DFT results

crystal, symmetry, system, functional, remark, result, measured
4H-CSi, "P63mc, no. 186", "substitutional vanadium on the Si site complexed with a Si antisite on the C site, 4H polytype, charge +2, Cs symmetry", DFT (r2SCAN), -, bond length Si-C (the shortest at the defect) 1.766 Å; net spin moment 1 μB, -
gas-phase dissociation GaMe(SMe) → GaMe + SMe, -, -, CCSD(T)//ωB97X-D3(BJ), not checked against measurements, bond dissociation energy at 0 K 1.79 eV, -
gas-phase reaction In(NMe2)3 → InH(NMe2)2 + MeN=CH2, -, -, transition-state theory on ωB97M-V//PBE0-D3(BJ), not checked against measurements, log10 of the high-pressure rate constant in s⁻¹ (200 °C) -5.0; log10 of the high-pressure rate constant in s⁻¹ (300 °C) -1.8; log10 of the high-pressure rate constant in s⁻¹ (400 °C) 0.5, -
B–O bond cleavage in B(OH)2-OB(OH)2 (a cluster model of B2O3) by HF in aqueous solution, -, "3 further explicit waters, etchant at 1 mol/L, associative path", ωB97M-V/SMD//B3LYP-D4, this method missed its lab check; the change with temperature is unreliable, "Gibbs energy barrier at 80 °C (largest rise from the reactants or any minimum reached first) 59.2 kJ/mol; log10 of the Eyring rate per bond in s⁻¹ (80 °C, 1 mol/L of etchant) 4.1", -
reaction W(N(CH3)2)* → W* + N(CH3)2* on Si-terminated tetragonal WSi2(112), -, -, optB88-vdW//rev-vdW-DF2, "the same calculation in rev-vdW-DF2 missed its lab check; the saddle has no imaginary mode on a rigid slab; the barrier may be too low, as DFT didn't follow the whole path", activation barrier from the adsorbed reactant 1.23 eV, -
CH3C(CH3)O adsorbed on Co(0001), -, -, optB88-vdW//rev-vdW-DF2, the same calculation in rev-vdW-DF2 missed its lab check on binding energies, harmonic free energy of adsorption at 10 Pa (200 °C) 0.45 eV; harmonic free energy of adsorption at 10 Pa (300 °C) 0.74 eV; harmonic free energy of adsorption at 10 Pa (400 °C) 1.02 eV, -
amorphous InGaZnO4 (a-InGaZnO4), -, "O atom (bonded to 1 In, 1 Ga and 1 Zn; 2.43 Å from the defect) at interstitial H (charge -1; as H on metal; nearest metals Ga at 1.6 Å, Zn at 1.8 Å, Ga at 2.9 Å, In at 3.0 Å and Ga at 3.2 Å)", LAK on r2SCAN geometries, such values missed their lab check; a learned potential made the glass; usually not the lowest form at this charge, quadrupole coupling C_Q of ¹⁷O 5.03 MHz, -
Al-terminated θ-CuAl2(110) / CsCl-type RhAl(110) junction, -, "listed from the bottom up, matched at 5:8 surface cells, strained by up to 0.4%, each crystal's close-packed rows turned from the last one's by 22°", DFT (r2SCAN), this method missed its lab check; an idealized interface, work of adhesion (between the lower CuAl2 and the upper RhAl) 2.35 J/m², -
diamond cubic Si, "Fd-3m, no. 227", "O_{i}-S_{Si} complex, charge 0, atom: O with 2 Si at 1.65 to 1.70 Å, part of the defect", PBEsol ΔSCF on r2SCAN geometries, such values missed their lab check; one k-point can split like atoms by about 0.3 eV, core-level O 1s binding-energy shift (relative to interstitial O at charge 0) -0.17 eV, -
Zr, "P63/mmc, no. 194", H–vacancy complex, RPBE on rescaled r2SCAN geometries, not checked against measurements, log10 of the vacancies per host atom needed to trap half of the H (100 °C) -4.2; log10 of the vacancies per host atom needed to trap half of the H (400 °C) -2.5; log10 of the vacancies per host atom needed to trap half of the H (800 °C) -1.7, -
the reaction Ru(CH3)(CO)2* → Ru(CH3)(CO)* + CO* on Ru(0001), -, -, harmonic transition-state theory on RPBE//rev-vdW-DF2, -, "log10 of the forward rate constant in s⁻¹ (200 °C) 11.8; log10 of the forward rate constant in s⁻¹ (300 °C) 12.0; log10 of the forward rate constant in s⁻¹ (400 °C) 12.2; log10 of the backward rate constant in s⁻¹ (300 °C, per site at unit coverages) 5.6", -
a-InGaO (In:Ga = 3:1), -, "O atom (bonded to 4 In; 2.90 Å from the defect) at interstitial H (charge -1; as H on metal; nearest metals Ga at 1.5 Å, In at 2.3 Å, In at 2.5 Å, In at 3.3 Å and Ga at 3.4 Å)", LAK on r2SCAN geometries, such values missed their lab check; a learned potential made the glass; usually not the lowest form at this charge; includes a lasting rearrangement of the glass, quadrupole coupling C_Q of ¹⁷O 1.96 MHz, -
the reaction H2* + Cl* → HCl* + H* on Ni/Si-terminated NiSi(111), -, -, harmonic transition-state theory on r2SCAN+rVV10//rev-vdW-DF2, the same calculation in rev-vdW-DF2 missed its lab check on barriers, "log10 of the forward rate constant in s⁻¹ (200 °C, per site at unit coverages) -3.4; log10 of the forward rate constant in s⁻¹ (300 °C, per site at unit coverages) -1.3; log10 of the forward rate constant in s⁻¹ (400 °C, per site at unit coverages) 0.1; log10 of the backward rate constant in s⁻¹ (300 °C, per site at unit coverages) 7.8", -
isolated slab with 6 metal-atom layers built from bulk ferroelectric Pca21 Hf0.5Zr0.5O2 in the (100) orientation, -, "polar axis c, Hf and Zr in alternate planes, with 1 HCl taken up on each face per 26 Å² cell", r2SCAN+rVV10, not checked against measurements, mean bond length of O bound to 4 cations (at the polarization's positive face) 2.18 Å; mean Bader charge of O bound to 4 cations (at the polarization's positive face) -1.33 e; mean bond length of OH bound to 2 cations (at the polarization's positive face) 2.12 Å; mean Bader charge of OH bound to 2 cations (at the polarization's positive face) -0.68 e, -
CF2 on alpha-cristobalite SiO2(101) bearing 4.9 surface Si-CH3 groups per nm², -, "coverage 0.61 per nm², intact", ωB97M-V//r2SCAN+rVV10, "not checked against measurements; at best metastable, as a reacted form is lower in r2SCAN+rVV10", adsorption energy (negative if bound) -0.19 eV, -
post-reaction complex for the gas-phase ligand metathesis AlH(CH3)2 + Zn(C2H5)2 → AlH(C2H5)(CH3) + Zn(C2H5)(CH3), -, singlet, ωB97X-D3(BJ), -, Al-C distance (bond that the reaction breaks) 2.09 Å; Al-C Mayer bond order (bond that the reaction breaks) 0.71; Zn-C distance (bond that the reaction breaks) 3.56 Å; Zn-C Mayer bond order (bond that the reaction breaks) 0.00; Al-C distance (bond that the reaction forms) 1.96 Å; Al-C Mayer bond order (bond that the reaction forms) 1.02, -
cobalt silicide (CoSi), "P213, no. 198", "(201)-oriented surface, outer planes as cut: Si/Si/Co/Co at depths of 0.0/0.3/0.4/0.6 Å", RPBE//rev-vdW-DF2, not checked against measurements, work function 4.51 eV, CoSi (P213): work function = 4.87 eV (polycrystal)
"amorphous multicomponent oxide with In, Ga and Zn cations in a mole ratio of 1:4:1", -, "H atom (neighbours Ga at 1.60 Å (which has 3 O), Ga at 1.98 Å (3 O); nearest O at 2.47 and 2.55 Å; H at 2.03 Å) at an O vacancy holding two H (charge 0; as two H on metals; the missing O was bonded to 3 Ga; nearest metals Ga at 1.8 Å, Ga at 2.0 Å, Ga at 2.4 Å, Ga at 2.8 Å and Zn at 3.2 Å)", LAK on r2SCAN geometries, "such values missed their lab check, which had only other elements; a learned potential made the glass", quadrupole coupling C_Q of ²H 0.074 MHz; field-gradient asymmetry η 0.33, -
oxygen vacancy (V_O) in the vicinity of the HfO2/Si(001) interface, -, "4.2 Å into the amorphous HfO2 from interface 2, the lower (001) face of Si against HfO2, at a site bonded to 3 Hf", DFT (r2SCAN), one site in one model; shallow levels aren't counted; the defect moves or rebonds away from this site; a lower structure may be missing, stable charge across the gap of Si 2 e, -
"amorphous multicomponent oxide with In, Ga and Zn cations in a mole ratio of 2:1:1", -, "H atom (of a hydroxyl; nearest O at 0.996 and 1.68 Å; its O has Zn at 2.02 Å (which has 4 O), Zn at 2.09 Å (5 O), In at 2.17 Å (6 O)) at interstitial H (charge +1; as a hydroxyl; nearest metals Zn at 2.4 Å, In at 2.6 Å, Zn at 2.6 Å, Ga at 2.7 Å and In at 2.8 Å)", DFT (r2SCAN), "such values missed their lab check, which had only other elements; a learned potential made the glass; includes a lasting rearrangement of the glass", quadrupole coupling C_Q of ²H 0.199 MHz; field-gradient asymmetry η 0.03, -
"amorphous Si3N4, surface groups: 4.3 NH2/nm² + 4.3 NH/nm²", -, "tetrakis(dimethylamido)titanium adsorbed on a full inhibitor layer of acetic acid (bound by AcOH + NH2* → C2H3O2* + NH3; 4.3 per nm²), 1.16 nm² cell", optB88-vdW//r2SCAN+rVV10, not checked against measurements; one patch of a glass that a learned potential made; the slab has a lower form, molecular adsorption energy (negative if bound) -1.12 eV, -
wurtzite GaN, -, "V_{N}-Sc_{Ga} complex, net spin 0 μB at charge +3 and 1 μB at charge +2, in a metastable form at charge +2", hybrid DFT (HSE06), the pair isn't bound at some charges, transition level above valence band (+3/+2) 0.45 eV; transition level below conduction band (+3/+2) 2.76 eV, -
"amorphous Si2N2O with 1.7 NH2, 3.4 OH and 3.4 NH per nm²", -, "reaction O-H* + MoF6 → O-MoF5* + HF, 1.18 nm² cell, gas at 10 Pa", transition-state theory on r2SCAN+rVV10, this method missed its lab check on sticking probabilities; includes a surface proton's move; its edge-sharing tetrahedra may be unusually reactive; one patch of a glass that a learned potential made; the slab has a lower form, "log10 of the net rate per site in s⁻¹, ignoring competing reactions (150 °C) 4.1; log10 of the net rate per site in s⁻¹, ignoring competing reactions (250 °C) 3.6; log10 of the net rate per site in s⁻¹, ignoring competing reactions (350 °C) 2.9; log10 of the net rate per site in s⁻¹, ignoring competing reactions (450 °C) 2.3", -
"monoclinic (P21/c) Hf0.5Zr0.5O2 with Al on 3.12% of the cation sites, Ga on 3.12% of the cation sites and compensating vacancies on 1.56% of the O sites", -, "stress-free, one quasi-random Hf15Zr15AlGaO63 cell", HSE06 on r2SCAN+rVV10 geometries, not checked against measurements, energy relative to the polar Pca21 phase -65.4 meV per formula unit, -
zincite (OZn), -, "V_{Zn}-Si_{Zn} complex, in the lowest form on its migration path", DFT (PBEsol), a rival form or path lies close; not checked against measurements, relaxation volume (charge 0) -3.3 Å³, -
iridium silicide (IrSi), "Pnma, no. 62", H bound to the Ir vacancy, r2SCAN+rVV10 on rescaled r2SCAN geometries, not checked against measurements, log10 of the vacancies per host atom needed to trap half of the H (100 °C) -8.9; log10 of the vacancies per host atom needed to trap half of the H (400 °C) -4.9; log10 of the vacancies per host atom needed to trap half of the H (800 °C) -2.9, -
gas-phase dissociative electron attachment e⁻ + Ta(NtBu)(NMe2)2 → Ta(NtBu)(NMe2) + NMe2⁻, -, -, B2GP-PLYP-D3(BJ)//ωB97X-D3(BJ), not checked against measurements, thermochemical threshold energy at 0 K 3.50 eV, -
surface reaction AlH3* + CuCl* ⟶ AlH3Cl* + Cu* on the Al-terminated (001) slab of θ-phase CuAl2, -, -, harmonic transition-state theory on RPBE//rev-vdW-DF2, "the saddle is only one stage's, and another may be higher; DFT didn't follow the whole path", "log10 of the forward rate constant in s⁻¹ (200 °C, per site at unit coverages) 8.0; log10 of the forward rate constant in s⁻¹ (300 °C, per site at unit coverages) 8.9; log10 of the forward rate constant in s⁻¹ (400 °C, per site at unit coverages) 9.6", -
(001)-oriented SrRuO3/P4mm-PbTiO3/SrRuO3 heterostructure with RuO2-terminated electrodes under short-circuit boundary conditions, -, "17 cation planes thick, ending in PbO, cubic perovskite SrRuO3 strained to fit the film, abrupt single-domain model, with Sr in place of all the outermost cations at its top interface", LDA on r2SCAN+rVV10 geometries, "not checked against measurements; carriers spilled into the film in r2SCAN+rVV10, so barriers and fields reflect a pinned band edge, not the interface; sensitive to spin; a band edge is near the Fermi level in r2SCAN+rVV10, so carriers may spill into the film; such voltages were far off in lab checks, mostly with the wrong sign", "built-in voltage (top electron barrier minus bottom, at zero displacement field) 0.07 V", -
the gas-phase dissociative electron attachment e⁻ + FeOF2 → FeOF⁻ + F, -, -, r2SCAN-D4//ωB97X-D3(BJ), not checked against measurements; the double hybrid and the other functionals disagree, thermochemical threshold energy at 0 K 1.82 eV, -
gas-phase reaction H2O + Si(OH)3(Si(OH)3) → SiH(OH)3 + Si(OH)4, -, "second reactant: a molecular model of an oxygen vacancy, which is an Si-Si bond; surface modeled: silica", transition-state theory with Eckart tunneling on PBE0-D3(BJ)//ωB97X-D3(BJ), not checked against measurements, "log10 of the rate constant in cm³ molecule⁻¹ s⁻¹ (100 °C, high-pressure limit) -31.4; log10 of the rate constant in cm³ molecule⁻¹ s⁻¹ (200 °C, high-pressure limit) -27.8; log10 of the rate constant in cm³ molecule⁻¹ s⁻¹ (300 °C, high-pressure limit) -25.4; log10 of the rate constant in cm³ molecule⁻¹ s⁻¹ (400 °C, high-pressure limit) -23.7", -
interstitial F in a TiN(001)/m-HfO2(010)/TiN(001) stack, -, "2.0 Å from the electrode's outer plane at interface 1, 9.4×10¹³ per cm²", DFT (r2SCAN), one site in one model; the defect moves or rebonds away from this site; includes another atom's leaving its site, "number of Bader electrons that the electrode gains from the defect -0.45; length of the F atom's shortest bond, to Hf 2.06 Å; Bader charge of the F atom -0.81 e", -